Calculated properties

r²SCAN+rVV10 run on vacancy of oxygen at the 180-degree domain wall on (010) in polar orthorhombic (Pca21) HfO2, with the tetragonal pattern kept and the polar layers in register, at +1% biaxial strain across the polar axis, charge +2, defect at (0.25, 0.75, 0.25) of the non-polar parent's cell, 3-fold O site, one defect per 53 Å² of wall, wall moving with oxygen staying in its cation tetrahedron (remark: not checked against measurements) finished: pristine-wall migration barrier for the same area of wall = 0.315 eV
PBEsol ΔSCF on r²SCAN+rVV10 geometries run on SiO2(101) (α-cristobalite, single SiOH: 4.9 nm⁻²), Fe atom (in C8H17FeN2; bonded to 2 N, and to 2 O of the surface) of the adsorbed product of the step O-H* + Fe(iPr-amd)2 → O-Fe(iPr-amd)* + HiPr-amd (iPr-amd = N,N'-diisopropylacetamidinato), areal coverage of 0.61 per square nanometer (remark: its lab check passed, but had no case like this; its calibration, in a metal, may not carry over; the product may have lower forms; less sure, as electrons probably drifted into a level that the hole pulls down; about the mean of a spin-split line; functionals disagree widely; less sure for a transition metal in a compound) finished: Fe 2p3/2 core ionization energy (relative to the vacuum level of the surface with no adsorbate, calibrated using one experimental peak) = 714.03 eV